compound & space group & case & method & remark & ⁵¹V quadrupolar coupling constant [MHz] & EFG asymmetry (V$_{xx}$ − V$_{yy}$)/V$_{zz}$ \\
\hline
rutile TiO2 & P42/mnm & vanadium (V, which isn't a vacancy) on Ti's site, charge -1, spin 1, about D2h symmetry, nucleus: V with 6 O at 2.00 to 2.01 Å, part of the defect and with the most spin & HSE06 & not checked against measurements & 7.76 & 0.09 \\